Na2CaSi4 (space group R-3m, No. 166)
functional: r2SCAN+rVV10
density: 1.95 g cm⁻³
ΔE vs. competing phases: 42 meV/atom
cohesive energy per atom: 3.58 eV atom⁻¹
total DOS at the Fermi energy: 0.12 per eV per atom

CsCaCo4P4 (space group P4/mmm, No. 123), spin-paired calculation
functional: r2SCAN
density: 5.10 g cm⁻³
cohesive energy per atom: 4.21 eV atom⁻¹
total DOS at the Fermi energy: 0.686 per eV per atom

Dy2BiFeO7 (space group Imma, No. 74)
functional: r2SCAN+U
density: 8.32 g cm⁻³
ΔE vs. competing phases: 24 meV/atom

CaCuO2 (space group P4/mmm)
functional: r2SCAN+U
density: 4.82 g cm⁻³
ΔE vs. competing phases: 13 meV/atom

ZrGe2O6 (space group C2/c)
functional: r2SCAN
density: 4.30 g cm⁻³
ΔE vs. competing phases: 75 meV/atom
cohesive energy per atom: 5.75 eV atom⁻¹

spinel CdSc2Se4
functional: r2SCAN+rVV10
density: 4.86 g cm⁻³
ΔE vs. competing phases: -3 meV/atom
cohesive energy per atom: 4.56 eV atom⁻¹

Ta5AuS (space group F-43m, No. 216)
functional: r2SCAN
density: 15.24 g cm⁻³
ΔE vs. competing phases: -6 meV/atom
cohesive energy per atom: 6.98 eV atom⁻¹
total DOS at the Fermi energy: 0.50 per eV per atom

In2S (space group R-3m, No. 166)
functional: r2SCAN+rVV10
density: 5.89 g cm⁻³
ΔE vs. competing phases: 84 meV/atom
cohesive energy per atom: 3.18 eV atom⁻¹
total DOS at the Fermi energy: 0.29 per eV per atom
expt.: In2S (phase not stated): density = 5.87 g/cm³

MgGa2SiN4 (space group I-42m, No. 121)
functional: r2SCAN
density: 4.69 g cm⁻³
ΔE vs. competing phases: 29 meV/atom
cohesive energy per atom: 4.87 eV atom⁻¹

HfMn3 (space group P3m1, No. 156)
functional: r2SCAN
density: 9.16 g cm⁻³
ΔE vs. competing phases: 36 meV/atom
cohesive energy per atom: 4.12 eV atom⁻¹
total DOS at the Fermi energy: 0.57 per eV per atom

Tl3Te2S4 (space group C2/c)
functional: r2SCAN+rVV10
density: 6.46 g cm⁻³
ΔE vs. competing phases: 46 meV/atom
cohesive energy per atom: 2.91 eV atom⁻¹
total DOS at the Fermi energy: 0.03 per eV per atom

Mg5Au2 (space group Ibam)
functional: r2SCAN
density: 6.29 g cm⁻³
ΔE vs. competing phases: 14 meV/atom
cohesive energy per atom: 2.65 eV atom⁻¹
total DOS at the Fermi energy: 0.35 per eV per atom

Ca3Zn4Si4 (space group Immm, No. 71)
functional: r2SCAN
density: 3.83 g cm⁻³
ΔE vs. competing phases: 3 meV/atom
cohesive energy per atom: 3.25 eV atom⁻¹
total DOS at the Fermi energy: 0.24 per eV per atom

CaSn2O4 (space group Imma)
functional: r2SCAN
density: 5.27 g cm⁻³
ΔE vs. competing phases: 119 meV/atom
cohesive energy per atom: 4.92 eV atom⁻¹

SrCuZnAs2 (space group P3m1, No. 156), spin-paired calculation
functional: r2SCAN+rVV10
density: 5.75 g cm⁻³
cohesive energy per atom: 3.41 eV atom⁻¹
total DOS at the Fermi energy: 0.403 per eV per atom

Mo5Ge3 (space group I4/mcm, No. 140)
functional: PBEsol
density: 9.79 g cm⁻³
ΔE vs. competing phases: 41 meV/atom
total DOS at the Fermi energy: 0.56 per eV per atom

FeB-type EuCu
functional: r2SCAN+rVV10
density: 7.41 g cm⁻³
ΔE vs. competing phases: -14 meV/atom
cohesive energy per atom: 3.37 eV atom⁻¹
total DOS at the Fermi energy: 0.64 per eV per atom

SrMg5Si2 (space group Immm, No. 71)
functional: r2SCAN+rVV10
density: 2.41 g cm⁻³
ΔE vs. competing phases: 38 meV/atom
cohesive energy per atom: 2.81 eV atom⁻¹
total DOS at the Fermi energy: 0.27 per eV per atom

Cs20CBi16 (space group P1, No. 1), spin-paired calculation
functional: r2SCAN+rVV10
density: 5.88 g cm⁻³
cohesive energy per atom: 2.16 eV atom⁻¹
total DOS at the Fermi energy: 0.337 per eV per atom

Ti2TaAlC2 (space group P63/mmc, No. 194)
functional: r2SCAN
density: 7.01 g cm⁻³
ΔE vs. competing phases: -13 meV/atom
cohesive energy per atom: 6.86 eV atom⁻¹
total DOS at the Fermi energy: 0.38 per eV per atom

Ba4Dy2Cu6NiO15 (space group Cmmm, No. 65)
functional: r2SCAN
density: 6.91 g cm⁻³
ΔE vs. competing phases: 18 meV/atom
total DOS at the Fermi energy: 0.11 per eV per atom

NbRu (space group P4/mmm)
functional: r2SCAN
density: 10.21 g cm⁻³
ΔE vs. competing phases: 80 meV/atom
cohesive energy per atom: 6.59 eV atom⁻¹
total DOS at the Fermi energy: 1.12 per eV per atom

Ti8SiO3(CO3)15 (space group P1)
functional: r2SCANh
density: 2.66 g cm⁻³
ΔE vs. competing phases: 54 meV/atom

La2Co2Ge2C (space group C2/m, No. 12)
functional: r2SCAN
density: 7.12 g cm⁻³
ΔE vs. competing phases: -16 meV/atom
cohesive energy per atom: 5.24 eV atom⁻¹
total DOS at the Fermi energy: 0.48 per eV per atom

Ba3Mg4Sn4 (space group Immm)
functional: r2SCAN
density: 4.83 g cm⁻³
ΔE vs. competing phases: 24 meV/atom
cohesive energy per atom: 2.98 eV atom⁻¹
total DOS at the Fermi energy: 0.11 per eV per atom

CsKGeS2 (space group P-1)
functional: r2SCAN+rVV10
density: 3.08 g cm⁻³
cohesive energy per atom: 3.41 eV atom⁻¹

SrNiGa3 (space group I4mm)
functional: r2SCAN
density: 6.17 g cm⁻³
ΔE vs. competing phases: 69 meV/atom
cohesive energy per atom: 3.45 eV atom⁻¹
total DOS at the Fermi energy: 0.48 per eV per atom

NiSO4 (space group Cmcm)
functional: r2SCAN
density: 4.03 g cm⁻³
cohesive energy per atom: 4.57 eV atom⁻¹
expt.: density = 4.01 g/cm³ (orthorhombic, 298 K)

Gd12Nb3SbO28 (space group C2/m)
functional: r2SCAN
density: 7.55 g cm⁻³
ΔE vs. competing phases: 3 meV/atom
cohesive energy per atom: 6.84 eV atom⁻¹

Mn8Al19 (space group Cm, No. 8), spin-paired calculation
functional: r2SCAN
density: 4.23 g cm⁻³
cohesive energy per atom: 3.55 eV atom⁻¹
total DOS at the Fermi energy: 0.633 per eV per atom

MoB (space group I41/amd)
functional: r2SCAN
density: 8.61 g cm⁻³
ΔE vs. competing phases: -107 meV/atom
cohesive energy per atom: 6.44 eV atom⁻¹
total DOS at the Fermi energy: 0.31 per eV per atom
expt.: density = 8.65 g/cm³ (α)

BiTa3O9 (space group P21/m, No. 11)
functional: r2SCAN
density: 8.87 g cm⁻³
ΔE vs. competing phases: 11 meV/atom
cohesive energy per atom: 6.76 eV atom⁻¹